Simulation summary

Q: What does rev-vdW-DF2 give for MeNH2 adsorbed on bare Ir(111) (not dissociated, surface concentration 0.98E14 cm-2) (remark: the same calculation in r2SCAN+rVV10 missed its lab check)?
A: The adsorption energy (negative if bound) is -1.48 eV.